Computed values

Q: What does rev-vdW-DF2 give for H$_2$* on F-precovered Ru(0001), 11.8 F nm⁻² (1.02 nm² cell) (remark: this method missed its lab check on clean surfaces; it may split as it lands; it binds differently on the clean surface)?
A: The E$_{ads}$ − E$_{ads}$(clean surface), positive if weaker is 0.47 eV.